{"compound": "zincblende GeSi", "system": "O(i) defect", "method": "DD-RSH-CAM", "distance from the O atom to its nearest neighbour, Si (charge 0) [Å]": 1.59}